Simulation summary

According to r2SCAN + T-matrix and Boltzmann transport, a substitutional Rh impurity at the C site in 4H-CSi (P63mc, #186) (defects of charge +1 on quasi-cubic C sites of the 4H lattice, mean over crystal directions, ignoring scattering by free carriers) (remark: this method missed its lab check on dopants that give free carriers; the defect's scattering is probably a little low) has a phonon thermal conductivity at 300 K and a defect density of 1 × 10¹⁷ cm⁻³ of 423 W/(m K), a kL (300 K, defect conc. 1e18 cm⁻³) of 394 W/(m K), a phonon thermal conductivity at 300 K and a defect density of 1 × 10¹⁹ cm⁻³ of 293 W/(m K) and a lattice thermal conductivity (LTC) with 1 × 10^20 defects/cm^3 at T = 300 K of 130 W/(m K).